{"compound": "clean (0001) surface of ruthenium", "system": "reaction Ru(EtCp)2 → C14H17Ru* + H* (by C-H scission; Ru(EtCp)2 = bis(ethylcyclopentadienyl)ruthenium) at a full inhibitor layer of methanesulfonic acid (bound by MeSO3H → CH3SO3* + ½ H2; 5.7 per nm²), less one molecule per cell,, 1.57 nm² slab cell, gas phase at 10 Pa", "method": "transition-state theory on rev-vdW-DF2//r2SCAN+rVV10", "remark": "not checked against measurements; with estimated vibrations", "Arrhenius Ea of the reaction from the adsorbed state at 250 °C [eV]": 1.28, "log10(k/s⁻¹) from the adsorbed state at 250 °C": 0.5, "log10 of the reactive uptake coefficient at 250 °C": -12.3}
{"compound": "bare Pt(111)", "system": "reaction Ru(tmm)(CO)3 → Ru(tmm)(CO)2* + CO* (Ru(tmm)(CO)3 = tricarbonyl(trimethylenemethane)ruthenium) at a full inhibitor layer of (dimethylamino)trimethylsilane (bound by SiMe3(NMe2) → SiC5H14N* + ½ H2; 1.8 per nm²), less one molecule per cell,, 1.67 nm² cell, gas at 10 Pa", "method": "transition-state theory on r2SCAN+rVV10", "remark": "not checked against measurements; with estimated vibrations", "Arrhenius Ea of the reaction from the adsorbed state at 250 °C [eV]": 0.30, "log₁₀ of the Arrhenius prefactor for the surface reaction starting from the adsorbed state, in s⁻¹, at 250 °C": 13.1, "log10(k/s⁻¹) from the adsorbed state at 250 °C": 10.2, "decadic logarithm of the reverse reaction rate constant, k in s⁻¹, at 250 °C": 8.9, "log10 of the forward turnover frequency in s⁻¹ at 250 °C, neglecting the reverse reaction": 4.2}